First-principles data

Crystal & Symmetry & Case & Theory & Calculated band gap [eV] \\
\hline
In$_{3}$Al$_{2}$P$_{4}$Sb & R3m, #160 & under biaxial strain of +1.5% in the (0001) plane & HSE06 & 0.31 \\